Computed values

Crystal & Symmetry & Case & Theory & Remark & Result \\
\hline
gallium arsenide (GaAs) & F$\bar{4}$3m & ordered alloy with bismuth at a site fraction x = 1/8 on the arsenic sublattice, charge-neutral Ga$_8$As$_7$Bi cell with F$\bar{4}$3m symmetry, sheared on the (111) plane in the [11$\bar{2}$] direction, remaining stresses relaxed to zero & r²SCAN & on a k-mesh that may miss the band edges & theoretical band gap at 38.5% shear strain (highest occupied to lowest unoccupied level, zero if the dopant adds carriers) 0.00 eV \\
aluminum nitride (AlN) & P6$_3$mc & (10$\bar{1}$0) cleavage through a layer of substitutional Mn on Al sites, WZ phase, Mn coverage of the plane 1.62 nm⁻² = 1 per 4 primitive surface cells, cell charge q = 0, interlayer distance at the cut 1.79 Å, both surfaces Al–N terminated & r²SCAN & on a k-mesh that may miss the band edges & theoretical E$_g$ with the two halves rigidly pulled apart by 0.25 Å 0.69 eV; theoretical E$_g$ with the two halves rigidly pulled apart by 0.45 Å 0.74 eV; theoretical E$_g$ with the two halves rigidly pulled apart by 0.65 Å 0.78 eV; theoretical E$_g$ with the two halves rigidly pulled apart by 0.9 Å 0.81 eV; theoretical E$_g$ with the two halves rigidly pulled apart by 1.4 Å 0.84 eV; theoretical E$_g$ with the two halves rigidly pulled apart by 2.2 Å 0.82 eV \\